DFT results

Crystal  Symmetry  System  Functional  Remark  Result  measured
nickel tin antimonide (Ni2Sn2Sb)  P21/m, No. 11  -  DFT (PBEsol)  -  electronic density of states near the Fermi level (within about 0.2 eV) 0.417 states/eV per atom  -
Mg-Sc-In compound MgSc2In  Pmmm, No. 47  neutral vacancy on the Sc sublattice, supercell size: 32 atoms  r2SCAN meta-GGA  -  average nearest-neighbor outward relaxation at the defect site -0.041 Å; largest displacement magnitude among host-lattice atoms 0.216 Å  -
magnesium silver aluminum sulfide (Mg2AgAlS4)  I-42m, No. 121  (100)-oriented surface, thickness t = 14.2 Å  vdW-DF3-opt2  doubtful: it includes the strain energy of another functional's geometry  surface energy per unit area 1.00 J m⁻²  -
Gd2 O7 Si2  P21/c, No. 14  -  PBEsol+SOC  -  net magnetization 1.26 μB per atom  -
Hf4Se5Te3  Pm  neutral Hf vacancy (next to 3 Se and 3 Te), 24-atom cell, from the pure elements  HSE06+D3(BJ)  doubtful: it includes the strain energy of another functional's geometry  energy of formation 6.91 eV  -
L12 TiRh3  -  substitutional In on the Ti site, sublattice concentration 1/8  r2SCAN meta-GGA  -  lattice parameter a 3.834 Å; average distance from the dopant site to its 12 nearest neighbors 2.756 Å; change in cell volume per atom 1.053 %  -
TiO2  Pnma  (001) surface, 9.0 Å film  HSEsol  -  theoretical minimum vertical band gap 4.264 eV  bulk TiO2 (anatase, I41/amd): smallest direct gap = 3.5 eV
Hf2N  P-3m1  (11-20) surface, 14.4 Å film  MACE-MPA-0 (machine-learned potential)  -  surface energy per unit area 1.98 J m⁻²  -